Relaxed structures from a DFT study of the etch step (*N)2Si(OH)2 + H2O(g) + NH3(g) → (*N)Si(OH)3 + *NH + NH3(g) (H2O breaking the Si-N back bond, with NH3 as the proton's relay; once the site has reacted with 1 H2O; the site also has a dative bond to *NH2) on β-Si3N4(0001) with 6.0 NH2 and 6.0 NH per nm²

They can include metastable forms and reference structures, such as a clean host or a free molecule. Learned potentials proposed many of the starting structures, and made any amorphous part.

A slab (H51N69O3Si45), relaxed in r2SCAN+rVV10 with the first 60 atoms held:
168
Lattice="13.1581 0 0 -6.5791 11.3953 0 0 0 25" pbc="T T F"
H 10.907 0.976 6
H 6.859 1.361 6
H 1.971 1.461 6
H 4.328 4.775 6
H 0.28 5.159 6
H 8.55 5.26 6
H -2.251 8.573 6
H 6.859 8.958 6
H 1.971 9.058 6
H 4.546 1.866 6.36
H -0.657 2.727 6.36
H 9.269 3.005 6.359
H -2.033 5.664 6.36
H 5.922 6.525 6.36
H 2.689 6.803 6.359
H 4.546 9.463 6.36
H -0.657 10.323 6.36
H -3.89 10.602 6.359
N 8.772 0 7.197
Si 10.487 0.212 7.197
Si 7.731 1.379 7.197
Si 1.52 2.207 7.197
N -0.203 2.392 7.197
N 4.609 2.426 7.197
N 8.752 2.779 7.197
N 2.193 3.798 7.197
Si 3.908 4.011 7.197
Si 1.152 5.177 7.197
Si 8.099 6.006 7.197
N -1.97 6.225 7.197
N 6.376 6.191 7.197
N 2.173 6.577 7.197
N -4.386 7.597 7.197
Si -2.672 7.809 7.197
Si 7.731 8.975 7.197
Si 1.52 9.804 7.197
N -0.203 9.989 7.197
N 4.609 10.023 7.197
N -4.406 10.375 7.197
N 4.386 0 8.649
N 10.985 1.02 8.649
N 1.97 1.372 8.649
N 6.783 1.406 8.649
Si 5.059 1.591 8.649
Si -1.152 2.42 8.649
Si 9.251 3.586 8.649
N -2.193 3.799 8.649
N 4.406 4.818 8.649
N 0.203 5.205 8.649
N 8.549 5.171 8.649
Si -1.52 5.389 8.649
Si 5.427 6.218 8.649
Si 2.672 7.384 8.649
N 4.386 7.597 8.649
N -2.173 8.617 8.649
N 1.97 8.969 8.649
N 6.782 9.003 8.649
Si 5.059 9.188 8.649
Si -1.152 10.017 8.649
Si -3.908 11.183 8.649
N 8.764 0.019 10.13
Si 10.487 0.211 10.102
Si 7.732 1.41 10.108
Si 1.508 2.221 10.076
N -0.218 2.395 10.1
N 4.638 2.431 10.089
N 8.775 2.799 10.106
Si 3.91 4.005 10.118
Si 1.155 5.201 10.125
Si 8.078 5.983 10.11
N 6.348 6.146 10.109
N -1.958 6.206 10.098
N 2.184 6.598 10.091
N 8.768 7.571 10.126
Si -2.671 7.79 10.1
Si 7.742 8.961 10.095
Si 1.511 9.821 10.094
N -0.214 9.98 10.094
N 4.619 10.023 10.089
N -4.376 10.343 10.08
N 2.187 3.809 10.161
N 2.096 1.33 11.383
Si 2.713 7.444 11.507
N 1.983 9.005 11.543
N 6.805 8.994 11.544
Si 5.099 9.195 11.54
Si -3.87 11.15 11.524
N 10.977 1.009 11.56
N 6.781 1.454 11.573
Si 5.05 1.591 11.553
Si -1.124 2.384 11.592
Si 9.286 3.598 11.571
N 4.349 4.793 11.61
N 8.543 5.162 11.568
N 0.231 5.276 11.605
Si -1.494 5.399 11.57
Si 5.398 6.182 11.575
N 4.421 7.612 11.612
N -2.19 8.61 11.554
Si -1.149 9.989 11.557
N -2.137 3.789 11.704
N -2.158 11.377 11.659
H 2.443 1.943 12.107
H 0.335 1.143 12.632
N -0.076 2.038 12.914
N 4.387 2.434 12.903
N 8.793 2.714 12.946
N -2.079 6.263 12.913
N 2.279 6.586 12.882
N -0.145 9.971 12.938
N 4.581 10.061 12.926
N -4.484 10.39 12.92
Si 10.471 0.227 13.022
Si 7.732 1.374 13.015
Si 8.117 6.018 13.02
N 6.413 6.206 12.955
Si -2.713 7.848 13.02
Si 7.71 8.996 13.026
Si 1.55 9.798 13.023
Si 3.757 4.026 13.09
Si 1.12 5.389 13.111
N 8.765 0.001 13.186
N 8.745 7.622 13.178
N 2.027 3.943 13.444
H 4.032 1.781 13.597
H 9.546 2.663 13.63
H -2.46 5.637 13.62
H 6.094 6.913 13.619
H 4.245 9.42 13.641
H 2.799 6.871 13.699
H -0.528 10.577 13.658
H -4.252 10.884 13.775
Si 1.042 2.66 14.055
N 6.725 1.404 14.429
H 6.024 2.14 14.419
N 8.683 5.19 14.431
H -0.563 6.387 14.373
N 6.722 8.926 14.443
N 10.888 1.076 14.483
H 8.372 4.236 14.545
H 5.361 5.03 14.477
N 0.273 5.841 14.529
N -2.213 8.66 14.468
N 2.07 8.963 14.452
O 1.993 1.439 14.566
N 4.428 4.641 14.563
H -1.214 8.739 14.604
H 6.114 9.712 14.619
H 11.877 1.119 14.688
H 1.574 8.112 14.698
H 3.844 5.26 15.108
H -0.808 3.017 15.206
H 0.103 5.112 15.209
H 10.382 0.719 15.285
H 7.282 1.5 15.272
H 2.568 1.742 15.332
O 0.132 3.172 15.341
H 8.57 5.711 15.29
H -2.639 8.245 15.289
H 7.242 8.689 15.278
H 2.119 9.57 15.259
H 5.69 0.086 15.764
H -2.247 10.599 15.828
H 4.126 3.03 15.888
O 3.632 2.354 16.386
N -1.695 11.274 16.353
H 4.183 1.532 16.457
H -1.37 10.813 17.194

A slab (H48N68O3Si45), relaxed in r2SCAN+rVV10 with the first 60 atoms held:
164
Lattice="13.1581 0 0 -6.5791 11.3953 0 0 0 25" pbc="T T F"
H 10.907 0.976 6
H 6.859 1.361 6
H 1.971 1.461 6
H 4.328 4.775 6
H 0.28 5.159 6
H 8.55 5.26 6
H -2.251 8.573 6
H 6.859 8.958 6
H 1.971 9.058 6
H 4.546 1.866 6.36
H -0.657 2.727 6.36
H 9.269 3.005 6.359
H -2.033 5.664 6.36
H 5.922 6.525 6.36
H 2.689 6.803 6.359
H 4.546 9.463 6.36
H -0.657 10.323 6.36
H -3.89 10.602 6.359
N 8.772 0 7.197
Si 10.487 0.212 7.197
Si 7.731 1.379 7.197
Si 1.52 2.207 7.197
N -0.203 2.392 7.197
N 4.609 2.426 7.197
N 8.752 2.779 7.197
N 2.193 3.798 7.197
Si 3.908 4.011 7.197
Si 1.152 5.177 7.197
Si 8.099 6.006 7.197
N -1.97 6.225 7.197
N 6.376 6.191 7.197
N 2.173 6.577 7.197
N -4.386 7.597 7.197
Si -2.672 7.809 7.197
Si 7.731 8.975 7.197
Si 1.52 9.804 7.197
N -0.203 9.989 7.197
N 4.609 10.023 7.197
N -4.406 10.375 7.197
N 4.386 0 8.649
N 10.985 1.02 8.649
N 1.97 1.372 8.649
N 6.783 1.406 8.649
Si 5.059 1.591 8.649
Si -1.152 2.42 8.649
Si 9.251 3.586 8.649
N -2.193 3.799 8.649
N 4.406 4.818 8.649
N 0.203 5.205 8.649
N 8.549 5.171 8.649
Si -1.52 5.389 8.649
Si 5.427 6.218 8.649
Si 2.672 7.384 8.649
N 4.386 7.597 8.649
N -2.173 8.617 8.649
N 1.97 8.969 8.649
N 6.782 9.003 8.649
Si 5.059 9.188 8.649
Si -1.152 10.017 8.649
Si -3.908 11.183 8.649
N 8.768 0.004 10.123
Si 10.487 0.2 10.097
Si 7.737 1.397 10.102
Si 1.501 2.214 10.093
N -0.222 2.401 10.086
N 4.634 2.422 10.093
N 8.758 2.799 10.098
Si 3.919 3.999 10.117
Si 1.157 5.187 10.124
Si 8.083 6.004 10.101
N -1.935 6.214 10.104
N 6.356 6.183 10.094
N 2.177 6.592 10.095
N -4.383 7.591 10.131
Si -2.659 7.794 10.104
Si 7.743 8.983 10.101
Si 1.509 9.81 10.096
N -0.214 9.983 10.091
N 4.618 10.014 10.091
N -4.381 10.369 10.092
N 2.197 3.801 10.174
N 10.974 1.005 11.547
N 2.007 1.334 11.453
Si 5.078 1.581 11.549
Si -1.179 2.412 11.535
Si 2.678 7.415 11.538
N 1.966 8.985 11.549
Si -3.881 11.18 11.544
N 6.798 1.426 11.559
Si 9.245 3.611 11.56
N -2.192 3.807 11.649
N 4.399 4.804 11.589
N 0.245 5.2 11.613
N 8.534 5.185 11.558
Si -1.485 5.384 11.57
Si 5.414 6.215 11.556
N 4.395 7.612 11.64
N -2.163 8.603 11.557
N 6.808 9.045 11.561
Si 5.087 9.2 11.553
Si -1.143 9.996 11.558
N -2.167 11.381 11.654
H 2.207 1.964 12.224
N -0.183 2.43 12.901
N 4.521 2.434 12.916
N 8.751 2.735 12.943
N -2.044 6.25 12.936
N 6.445 6.282 12.91
N 2.208 6.522 12.91
N -0.14 10.002 12.94
N 4.578 10.068 12.935
Si 10.481 0.241 13.025
Si 7.721 1.369 13.025
Si 8.131 6.048 13.008
Si -2.674 7.839 13.025
Si 7.727 9.003 13.033
Si 1.555 9.813 13.014
N -4.415 10.396 12.985
H 0.366 1.602 13.075
Si 3.955 4.031 13.093
Si 1.175 5.166 13.101
N 8.777 0.009 13.18
N -4.377 7.64 13.18
H 4.135 1.791 13.606
H 9.504 2.696 13.628
N 2.28 3.917 13.601
H -2.495 5.622 13.604
H 6.11 6.951 13.602
H 4.199 9.436 13.637
H -3.639 10.296 13.644
H -0.482 10.686 13.616
H -0.616 2.758 13.747
H 2.884 6.655 13.651
H 1.965 0.685 14.165
H -0.623 6.022 14.32
N 6.716 1.287 14.422
H 5.73 4.849 14.368
N 8.671 5.209 14.416
N -2.227 8.737 14.424
N 6.724 8.916 14.44
N 2.11 8.97 14.426
N 10.881 1.109 14.466
H 8.384 4.249 14.541
N 4.74 4.681 14.507
N 0.143 5.378 14.496
H 6.03 2.009 14.589
H 1.672 8.08 14.613
H -1.258 8.969 14.574
H 6.084 9.686 14.578
O 2.437 1.327 14.717
H 11.827 1.267 14.781
H 4.352 5.537 14.887
Si 2.015 2.882 15.013
H 10.296 0.869 15.253
H 7.177 1.018 15.279
H 0.676 5.701 15.298
H 8.621 5.729 15.28
H -2.695 8.483 15.282
H 7.25 8.747 15.287
H 2.107 9.542 15.261
H 0.063 3.768 15.358
O 0.487 2.908 15.579
H 3.84 3.75 15.848
O 3.013 3.366 16.203
